Calculations on Cu5AuSn2 (space group No. 38) (-2.25% biaxial strain in the (001) plane) with GGA-PBEsol yield a cell volume per atom of 14.6 Å^3/atom.

With GGA-PBEsol, we obtain for YScGaN3 (space group No. 44) a harmonic mean of the directional hole effective masses of 0.564 m0.

With PET-OMat-S (machine-learned potential), we obtain for Sc6C2N (space group C2/m) an arithmetic mean of the Voigt and Reuss shear moduli of 47.92 GPa, a polycrystalline Young's modulus (Hill) of 120.3 GPa, a VRH Poisson's ratio of 0.255, a longitudinal sound speed in the polycrystalline material of 6.644 km/s, a transverse sound velocity vt of the polycrystalline aggregate of 3.808 km/s and a Debye temperature from elastic wave velocities of 488.0 K.

Calculations on Ga3Sn2 (space group No. 166) with MACE-MPA-0 (machine-learned potential) yield a formation enthalpy of 0.05 eV atom⁻¹.